DFT results

According to r2SCAN meta-GGA, Ba2BiTaO6 [C2/m] has a strongest infrared line of 87 cm-1, a strongest infrared line's intensity of 2324 km/mol, a total infrared intensity of 16123 km/mol and a highest polar longitudinal frequency of 642 cm-1.
At the r2SCAN+U and HSE06 level, orthorhombic Mn₂HfWO₈ [Cmmm] shows a strongest infrared line of 361 cm-1, a strongest infrared line's intensity of 4292 km/mol, a total infrared intensity of 15169 km/mol and a highest polar longitudinal frequency of 796 cm-1.
At the r2SCAN+U and HSE06 level, Cs2U3(HPO3)4(PO4)2 [C2/m] shows a strongest infrared line of 986 cm-1, a strongest infrared line's intensity of 3855 km/mol, a total infrared intensity of 28660 km/mol and a highest polar longitudinal frequency of 2472 cm-1.
According to r2SCAN meta-GGA, monoclinic CaNb₂O(P₄O₁₃)(P₂O₇) [C2/m] has a strongest infrared line of 904 cm-1, a strongest infrared line's intensity of 5017 km/mol, a total infrared intensity of 36174 km/mol and a highest polar longitudinal frequency of 1330 cm-1.
At the r2SCAN+U+rVV10 and HSE06 level, monoclinic Fe(AsF₃)₂(AsF₆)₂ [P2₁/c] shows a strongest infrared line of 510 cm-1, a strongest infrared line's intensity of 578 km/mol, a total infrared intensity of 5069 km/mol and a highest polar longitudinal frequency of 777 cm-1.
According to r2SCAN+U and HSE06, BaMnP2O7 [P-1] has a strongest infrared line of 1058 cm-1, a strongest infrared line's intensity of 1125 km/mol, a total infrared intensity of 7012 km/mol and a highest polar longitudinal frequency of 1257 cm-1.
According to r2SCAN meta-GGA, monoclinic CaSn(PO₄)₂ [C2/m] has a strongest infrared line of 937 cm-1, a strongest infrared line's intensity of 2364 km/mol, a total infrared intensity of 8704 km/mol and a highest polar longitudinal frequency of 1233 cm-1.
According to PBEsol+U, α-NiMoO₄ [C2/m] has a strongest infrared line of 571 cm-1, a strongest infrared line's intensity of 1832 km/mol, a total infrared intensity of 5157 km/mol and a highest polar longitudinal frequency of 1013 cm-1.